Calculated properties

PBEsol gives In4PoRb4Te3 (Cm) an energy of mixing from RbInPo and RbInTe in the Cmcm structure of 1.240 meV/atom.

PBEsol gives In4Po3Rb4Te (Cm) an energy of mixing from RbInPo and RbInTe in the Cmcm structure of 1.189 meV/atom.